First-principles data

r²SCAN+rVV10 run on MgMn2SnO6 (R3), nitrogen substituting for oxygen (NO) (site 1 of 2), on 1 of 24 sublattice sites finished: total spin magnetic moment of the cell = 31 μ_B, maximum local spin moment = 4.048 μ_B
HISS run on Y2ScGe2 (P4/mbm) finished: calculated band gap = 0.00 eV
r2SCAN meta-GGA run on Co2PtNi8(001) (C2/m), 10.7 Å thin film finished: net spin moment = 0.93 μB/atom
r2SCAN meta-GGA run on FeNi7 (P4/mmm) finished: density of states within about 0.4 eV of the Fermi energy = 0.943 states/eV per atom, electron spin polarization in an energy window around EF = -69.91 %, maximum local spin moment = 3.157 μ_B
PET-MAD-S 1.6 (machine-learned potential) run on Ba5Ag (P4/mmm) finished: heat of formation = -0.06 eV/atom
MACE-MPA-0 (machine-learned potential) run on SrNi4Ga2 (I4/mcm) finished: Voigt–Reuss–Hill shear modulus = 34.13 GPa, E_VRH = 91.46 GPa, second-order elastic constant C11 = 157.3 GPa, second-order elastic constant C12 = 52.61 GPa, second-order elastic constant C13 = 63.96 GPa, second-order elastic constant C33 = 185.6 GPa
r2SCAN meta-GGA run on Pd4NiPt4 (I4/mmm) (remark: doubtful) finished: alloy formation enthalpy from the I4/mmm parent compounds Pd4Ni5 and Pd4Pt5 = -25.00 meV atom⁻¹
r²SCAN+D3(BJ) run on PtTa2S6 (C2/m), selenium substituting for sulfur (SeS) (site 2 of 3), on 1 of 18 sublattice sites finished: density of states within about 0.4 eV of the Fermi energy = 0.101 states/eV per atom
SevenNet-0 (machine-learned potential) run on ordered BeSe0.25Te0.75 (P-4m2), arsenic substituting for selenium (AsSe), on 1 of 8 sublattice sites finished: ΔE_sub = 1.29 eV
HSE06 hybrid DFT run on CaScSe2, film with its surfaces parallel to the (100) planes, approx. thickness: 8 Å, orientation: {110} (parent cubic basis), substitution: Sr for outermost Ca finished: vacuum work function = 2.46 eV
SCAN run on YAlGeO5 (Pbam), antimony substituting for germanium (SbGe), on 1 of 4 sublattice sites finished: total spin magnetic moment of the cell = 1 μ_B, maximum local spin moment = 0.256 μ_B
BEEF-vdW run on SrPd3CuB (P6/mmm), neutral palladium vacancy (VPd), 36-atom supercell finished: density of states within about 0.4 eV of the Fermi energy = 0.320 states/eV per atom
r2SCAN meta-GGA run on ordered LaP0.25As0.75 (Cmmm) finished: cell length a = 8.718 Å, length of lattice vector b = 12.33 Å, unit cell dimension c = 4.358 Å, calculated density = 5.754 g/cm^3, mean nearest-neighbor separation = 3.071 Å, mean As–neighbor distance (6 nearest neighbors) = 3.089 Å
rSCAN run on Hf3Zr3CoAl2 (P-62m) (remark: doubtful: it includes the strain energy of another functional's geometry) finished: heat of formation = -0.33 eV/atom
DFT-LDA run on InGaSSe (C2/m), Pb substituting for Ga, 1 in 6 (remark: doubtful: the moment doesn't fit the electron count, so bands are partly filled on this k-mesh) finished: total spin magnetic moment of the cell = 0.785 μ_B, maximum local spin moment = 0.122 μ_B
HLE17 run on NbAu2 (P6/mmm), (11-20) surface, 11.6 Å film (remark: doubtful: the run may have ended in a false, metastable or unconverged electronic or spin state) finished: vacuum work function = 5.18 eV